## As3N5 (Imm2, no. 44)
r2SCAN meta-GGA results
lattice constant a: 2.840 Å
lattice constant b: 13.72 Å
lattice constant c: 4.664 Å
density: 5.385 g/cm³
mean distance to the nearest neighbour: 1.811 Å
shortest distance from As to its first shell of neighbours: 1.747 Å

## NiIr (Pm-3m, no. 221), at 1.5 GPa
DFT (PBEsol) results
lattice constant a: 2.897 Å
density: 17.14 g/cm³
mean distance to the nearest neighbour: 2.509 Å
mean distance from the Ir site to its 8 nearest neighbours: 2.509 Å

## PdPt3SiGe3 (Pm), +0.8% biaxial strain in the (010) plane
DFT (PBEsol) results
lattice constant a: 5.738 Å
lattice constant b: 3.608 Å
lattice constant c: 6.144 Å
density: 12.24 g/cm³
mean distance to the nearest neighbour: 2.477 Å
shortest distance from Pd to its first shell of neighbours: 2.494 Å

## Ga2Al2GeO8 (C2/m, no. 12), at 1.5 GPa
DFT (PBEsol) results
lattice constant a: 11.86 Å
lattice constant b: 2.949 Å
lattice constant c: 9.282 Å
density: 4.918 g/cm³
mean distance to the nearest neighbour: 1.842 Å
shortest distance from Ge to its first shell of neighbours: 1.840 Å

## RuCo4Si10 (C2/m)
DFT (PBE) results
lattice constant a: 12.23 Å
lattice constant b: 3.810 Å
lattice constant c: 9.216 Å
density: 5.182 g/cm³
mean distance to the nearest neighbour: 2.306 Å
β of the conventional cell: 112.9 °

## Ag3Cu3Sn2 (Pmm2, no. 25), -1% biaxial strain in the (001) plane
DFT (PBEsol) results
lattice constant a: 4.486 Å
lattice constant b: 5.706 Å
lattice constant c: 5.016 Å
density: 9.720 g/cm³
mean distance to the nearest neighbour: 2.733 Å
shortest distance from Cu to its first shell of neighbours: 2.683 Å

## GaBiO4 (P3_121, no. 152), -3% biaxial strain in the (0001) plane
DFT (PBE) results
lattice constant a: 5.140 Å
lattice constant c: 12.74 Å
density: 5.856 g/cm³
mean distance to the nearest neighbour: 1.892 Å
shortest distance from Bi to its first shell of neighbours: 2.027 Å
longest distance from Bi to its first shell of neighbours: 2.038 Å

## HfGeO4 (Cmmm)
DFT-LDA results
lattice constant a: 6.454 Å
lattice constant b: 6.576 Å
lattice constant c: 3.023 Å
density: 8.157 g/cm³
mean distance to the nearest neighbour: 1.922 Å
shortest distance from O to its first shell of neighbours: 1.874 Å

## In3Ga3N4Sb2 (Cm), +3% biaxial strain in the (100) plane
DFT (PBEsol) results
lattice constant a: 12.51 Å
lattice constant b: 3.574 Å
lattice constant c: 10.55 Å
density: 6.417 g/cm³
mean distance to the nearest neighbour: 2.138 Å
shortest distance from In to its first shell of neighbours: 2.143 Å

## TiVSi4 (Amm2, no. 38), -1.2% biaxial strain in the (010) plane
DFT (PBEsol) results
lattice constant a: 3.510 Å
lattice constant b: 3.488 Å
lattice constant c: 12.86 Å
density: 4.455 g/cm³
mean distance to the nearest neighbour: 2.460 Å
shortest distance from Si to its first shell of neighbours: 2.380 Å

## GeY2Sb2Te7 (P3m1, no. 156), +3% biaxial strain in the (0001) plane
rev-vdW-DF2 results
lattice constant a: 4.427 Å
lattice constant c: 23.43 Å
density: 5.794 g/cm³
mean distance to the nearest neighbour: 3.038 Å
shortest distance from Y to its first shell of neighbours: 3.025 Å
longest distance from Y to its first shell of neighbours: 3.176 Å

## Ga4P2SbAs (Cm), +2.4% biaxial strain in the (001) plane
DFT (PBEsol) results
lattice constant a: 15.20 Å
lattice constant b: 4.087 Å
lattice constant c: 6.872 Å
density: 4.775 g/cm³
mean distance to the nearest neighbour: 2.430 Å
shortest distance from P to its first shell of neighbours: 2.344 Å

## Sr2Cu3InO7 (Pmmm, no. 47), at 8 GPa
DFT (PBE) results
lattice constant a: 3.604 Å
lattice constant b: 3.839 Å
lattice constant c: 11.23 Å
density: 6.337 g/cm³
mean distance to the nearest neighbour: 2.022 Å
shortest distance from In to its first shell of neighbours: 2.296 Å

## BaCaGa4 (Pmmm)
DFT (PBE) results
lattice constant a: 4.369 Å
lattice constant b: 4.843 Å
lattice constant c: 7.568 Å
density: 4.732 g/cm³
mean distance to the nearest neighbour: 2.820 Å

## MgCdZn2S4 (P3m1, no. 156)
DFT (PBEsol) results
lattice constant a: 3.911 Å
lattice constant c: 12.92 Å
density: 3.841 g/cm³
mean distance to the nearest neighbour: 2.374 Å
shortest distance from S to its first shell of neighbours: 2.318 Å
longest distance from S to its first shell of neighbours: 2.513 Å

## HgZnSeTe (P3m1, no. 156), +1.5% biaxial strain in the (11-20) plane
DFT (PBEsol) results
lattice constant a: 4.343 Å
lattice constant c: 7.166 Å
density: 6.804 g/cm³
mean distance to the nearest neighbour: 2.560 Å
shortest distance from Zn to its first shell of neighbours: 2.458 Å
longest distance from Zn to its first shell of neighbours: 2.656 Å